First-principles data

DFT-r2SCAN gives Eu2AuGe3 (space group Fmmm) a magnetization M of 2.33 Bohr magnetons per atom.

DFT-HSE06 predicts that CaNiP₂O₇ (space group No. 2) has a computed min. direct gap of 5.70 eV.